Compound; Symmetry; Case; Theory; Remark; Near-Fermi-level density of states (DOS, window half-width ≈ 0.4 eV) [states/eV per atom]
C15 MgZn2; Fd-3m, #227; Ag atom occupying a Zn lattice site (AgZn), 1 of 16 replaced; DFT-PBEsol; doubtful: the k-mesh, or the interpolation on it, may be too coarse; 0.286
Hf3CN2; P2/m, #10; O atom occupying a N lattice site (ON) (site 1 of 3), with 25% oxygen; optB88-vdW; -; 0.280